DFT results

Q: What does r²SCAN give for Ca₂SiO₄ (P2₁/c)?
A: The rms displacement at 298 K (Ca, a) is 0.077 Å, the rms displacement at 298 K (Ca, b) is 0.080 Å, the rms displacement at 298 K (Ca, c) is 0.081 Å, the rms displacement at 298 K (Si, a) is 0.069 Å, the rms displacement at 298 K (Si, b) is 0.069 Å and the rms displacement at 298 K (Si, c) is 0.070 Å.

Task: estimate the r2SCAN+U result for Mg7FeSi4O16 (P-1).
Answer: rms displacement at 298 K (Si, a) 0.052 Å, rms displacement at 298 K (Si, b) 0.062 Å, rms displacement at 298 K (Si, c) 0.063 Å, rms displacement at 298 K (O, a) 0.067 Å, rms displacement at 298 K (O, b) 0.073 Å and rms displacement at 298 K (O, c) 0.075 Å

Q: What does r2SCAN+U give for NaCr₃O₈ (C2/m)?
A: The rms displacement at 298 K (Na, a) is 0.147 Å, the rms displacement at 298 K (Na, b) is 0.156 Å, the rms displacement at 298 K (Na, c) is 0.107 Å, the rms displacement at 298 K (Cr, a) is 0.082 Å, the rms displacement at 298 K (Cr, b) is 0.073 Å and the rms displacement at 298 K (Cr, c) is 0.088 Å.

Q: What does r²SCAN give for Zn2GeSiN4 (I-4)?
A: The rms displacement at 298 K (N, c) is 0.063 Å and the rms displacement at 298 K (N, perpendicular to c) is 0.061 Å.

Task: estimate the r2SCAN+rVV10 result for (NH₄)₂S₂O₈ (P2₁/c).
Answer: rms displacement at 298 K (S, a) 0.126 Å, rms displacement at 298 K (S, b) 0.129 Å, rms displacement at 298 K (S, c) 0.116 Å, rms displacement at 298 K (O, a) 0.154 Å, rms displacement at 298 K (O, b) 0.162 Å and rms displacement at 298 K (O, c) 0.151 Å

Task: estimate the r2SCAN+rVV10 result for CsBa₂Br₅ (P2₁/c).
Answer: rms displacement at 298 K (Cs, a) 0.149 Å, rms displacement at 298 K (Cs, b) 0.164 Å, rms displacement at 298 K (Cs, c) 0.179 Å, rms displacement at 298 K (Ba, a) 0.127 Å, rms displacement at 298 K (Ba, b) 0.133 Å and rms displacement at 298 K (Ba, c) 0.140 Å

Task: estimate the r2SCAN+U result for CeCr(BO3)2 (R-3).
Answer: rms displacement at 298 K (O, c) 0.101 Å and rms displacement at 298 K (O, perpendicular to c) 0.081 Å

Task: estimate the r²SCAN result for GaCrSe₃ (Pnma).
Answer: rms displacement at 298 K (Se, a) 0.103 Å, rms displacement at 298 K (Se, b) 0.094 Å and rms displacement at 298 K (Se, c) 0.102 Å